compound, space group, method, result
monoclinic Ag2SiSe3, No. 14, r2SCAN shifted to the HSE06 gap, refractive index for 589 nm light polarised at an angle of 19° to the a-axis 2.93; refractive index n along [010] at λ = 589 nm 2.96; refractive index at 47° from [001] at a wavelength of 589 nm 2.97
Na2CdMnBr6, R3, r2SCAN+U+rVV10 shifted to the HSE06 gap, real part of the refractive index at 589 nm with the electric field perpendicular to c 1.94; n_c(589 nm) 1.95
rhombohedral rubidium potassium gold antimonide RbK2Au3Sb2, No. 166, r2SCAN+rVV10 shifted to the HSE06 gap, real part of the refractive index at 589 nm with the electric field perpendicular to c 4.55; n_c(589 nm) 4.58
trigonal Sr3PoSe2, No. 164, r2SCAN shifted to the HSE06 gap + spin-orbit coupling, real part of the refractive index at 589 nm with the electric field perpendicular to c 2.60; n_c(589 nm) 2.57
monoclinic terbium osmium chloride Tb4OsCl4, No. 15, r2SCAN+rVV10 shifted to the HSE06 gap, refractive index n along [010] at λ = 589 nm 3.17; refractive index at 589 nm nearly normal to the bc plane 3.24; refractive index at 7° from [001] at a wavelength of 589 nm 4.05
orthorhombic MnBaGeS4, No. 43, r2SCAN+rVV10 shifted to the HSE06 gap, refractive index at 589 nm for light polarized along a 2.28; refractive index n along [010] at λ = 589 nm 2.20; n_c(589 nm) 2.33
monoclinic potassium chromium hafnium sulfide KCrHfS4, No. 10, r2SCAN shifted to the HSE06 gap, "refractive index (589 nm, nearly ⊥ ab plane) 2.35; refractive index for 589 nm light polarised at an angle of 3° to the a-axis 2.86; refractive index n along [010] at λ = 589 nm 2.98"
triclinic magnesium titanium oxide Mg3Ti9O20, No. 1, r2SCAN+U shifted to the HSE06 gap, "refractive index for 589 nm light polarised at an angle of 44° to the a-axis 1.82; refractive index (589 nm, nearly ⊥ ab plane) 2.00; refractive index at 589 nm in a direction 24° from the b axis 2.12"
orthorhombic cesium cobalt palladium sulfide Cs2CoPd2S4, No. 69, r2SCAN+rVV10 shifted to the HSE06 gap, refractive index at 589 nm for light polarized along a 2.91; refractive index n along [010] at λ = 589 nm 2.83; n_c(589 nm) 2.62
AgMg2InTe4, I-42m, r2SCAN+rVV10 shifted to the HSE06 gap, real part of the refractive index at 589 nm with the electric field perpendicular to c 3.02; n_c(589 nm) 2.95
GdLuCu2O2Te2, P4mm, r2SCAN shifted to the HSE06 gap, real part of the refractive index at 589 nm with the electric field perpendicular to c 3.20; n_c(589 nm) 3.11
monoclinic calcium nickel rhodium oxide Ca2NiRhO6, No. 12, r2SCAN+U shifted to the HSE06 gap, refractive index n along [010] at λ = 589 nm 2.58; refractive index at 589 nm for light polarized along a 2.89; refractive index along c* at a wavelength of 589 nm 3.18
Sn2GeSe3, P3m1, r2SCAN shifted to the HSE06 gap + spin-orbit coupling, real part of the refractive index at 589 nm with the electric field perpendicular to c 5.26; n_c(589 nm) 5.53
monoclinic strontium yttrium molybdenum oxide Sr2YMoO6, No. 12, r2SCAN+U shifted to the HSE06 gap, refractive index at 589 nm in a direction 23° from the b axis 2.19; refractive index for 589 nm light polarised at an angle of 35° to the a-axis 2.20; refractive index at 62° from [001] at a wavelength of 589 nm 2.27
Sr4Bi2S, I4/mmm, r2SCAN shifted to the HSE06 gap + spin-orbit coupling, real part of the refractive index at 589 nm with the electric field perpendicular to c 3.33; n_c(589 nm) 3.32
monoclinic sodium vanadium molybdenum oxide NaVMoO6, No. 8, r2SCAN shifted to the HSE06 gap, refractive index at 5° from [001] at a wavelength of 589 nm 2.08; refractive index n along [010] at λ = 589 nm 2.09; refractive index at 589 nm nearly normal to the bc plane 2.32
orthorhombic Ag2CsPSe4, No. 23, r2SCAN+rVV10 shifted to the HSE06 gap, refractive index at 589 nm for light polarized along a 2.65; refractive index n along [010] at λ = 589 nm 2.63; n_c(589 nm) 2.51
La2Mn2O3Se2, I4/mmm, r2SCAN shifted to the HSE06 gap, real part of the refractive index at 589 nm with the electric field perpendicular to c 2.51; n_c(589 nm) 2.40
rhombohedral NaGe3SbTe5, No. 160, r2SCAN shifted to the HSE06 gap + spin-orbit coupling, real part of the refractive index at 589 nm with the electric field perpendicular to c 4.77; n_c(589 nm) 7.16
KMnH2BP2O9, P21/c, r2SCAN+U shifted to the HSE06 gap, refractive index at 34° from [001] at a wavelength of 589 nm 1.56; refractive index n along [010] at λ = 589 nm 1.58; refractive index for 589 nm light polarised at an angle of 15° to the a-axis 1.60
tetragonal manganese indium aluminum sulfide MnInAlS4, No. 82, r2SCAN shifted to the HSE06 gap, real part of the refractive index at 589 nm with the electric field perpendicular to c 2.35; n_c(589 nm) 2.33
tetragonal cesium thallium lead fluoride CsTlPbF4, No. 107, r2SCAN shifted to the HSE06 gap + spin-orbit coupling, real part of the refractive index at 589 nm with the electric field perpendicular to c 1.79; n_c(589 nm) 1.81
tetragonal Cs4H2S, No. 122, r2SCAN+rVV10 shifted to the HSE06 gap, real part of the refractive index at 589 nm with the electric field perpendicular to c 1.92; n_c(589 nm) 1.87
orthorhombic yttrium niobium rhodium antimonide YNbRh2Sb2, No. 31, r2SCAN shifted to the HSE06 gap, refractive index at 589 nm for light polarized along a 5.52; refractive index n along [010] at λ = 589 nm 5.70; n_c(589 nm) 5.70
MnGa2Se4, I-42m, r2SCAN shifted to the HSE06 gap, real part of the refractive index at 589 nm with the electric field perpendicular to c 2.78; n_c(589 nm) 2.82
Ni2Mn3W(PO4)6, P1, r2SCAN+U shifted to the HSE06 gap, refractive index at 589 nm in a direction 33° from the b axis 1.92; refractive index for 589 nm light polarised at an angle of 24° to the a-axis 1.99; refractive index at 42° from [001] at a wavelength of 589 nm 2.00
tetragonal cesium magnesium tin sulfide Cs2MgSnS4, No. 82, r2SCAN+rVV10 shifted to the HSE06 gap, real part of the refractive index at 589 nm with the electric field perpendicular to c 2.17; n_c(589 nm) 2.06
triclinic rubidium cerium copper fluoride Rb2CeCuF8, No. 2, r2SCAN shifted to the HSE06 gap, refractive index for 589 nm light polarised at an angle of 24° to the a-axis 1.55; principal refractive index at 589 nm approximately along b* 1.60; n_c(589 nm) 1.67
tetragonal PbFr2I2Cl2, No. 139, r2SCAN shifted to the HSE06 gap + spin-orbit coupling, real part of the refractive index at 589 nm with the electric field perpendicular to c 2.12; n_c(589 nm) 2.26
tetragonal SnZn2GeN4, No. 82, r2SCAN shifted to the HSE06 gap, real part of the refractive index at 589 nm with the electric field perpendicular to c 2.68; n_c(589 nm) 2.69
orthorhombic sodium phosphide NaP5, No. 62, r2SCAN shifted to the HSE06 gap, refractive index at 589 nm for light polarized along a 3.48; refractive index n along [010] at λ = 589 nm 3.47; n_c(589 nm) 3.16
orthorhombic sodium copper zirconium selenide NaCuZr2Se5, No. 63, r2SCAN shifted to the HSE06 gap, refractive index at 589 nm for light polarized along a 3.53; refractive index n along [010] at λ = 589 nm 2.97; n_c(589 nm) 4.13